{"compound": "AlN (10-10) face with all top aluminum sites singly occupied by NH2 and all top nitrogen sites singly occupied by hydrogen", "system": "Si atom (in C4H13N2Si; bonded to H and 2 N, and to N of the surface) of the adsorbed product of the step N-H* + SiH(NMe2)3 → N-SiH(NMe2)2* + HNMe2, coverage = 1.08/nm2", "method": "r2SCAN+rVV10", "remark": "the product may have lower forms", "bond length Si-H [Å]": 1.49, "shortest bond length Si-N [Å]": 1.72, "longest bond length Si-N [Å]": 1.73, "bond length Si-N (to the surface) [Å]": 1.71, "height above the adsorbate-free surface's top heavy atom [Å]": 1.6}